First-principles data

Q: What does r2SCAN+rVV10 give for Zn3Se2S (Cc)?
A: The D_calc is 5.00 g cm⁻³, the energy relative to the most stable decomposition products is 5 meV/atom and the cohesive energy per atom is 3.13 eV atom⁻¹.